Calculated properties

crystal & symmetry & case & theory & result \\
\hline
tetragonal Zn2SnSe4(101) surface & I-42m, tetragonal & outermost layer Se, subsurface Zn & r2SCAN+rVV10 & surface energy σ 0.5 J/m² \\
stannite-type CZGeS & - & Cu vacancy (V_{Cu}), under the most favorable growth conditions for the defect & r2SCAN with HSE06 band edges & formation energy for EF in the middle of the band gap 0.15 eV \\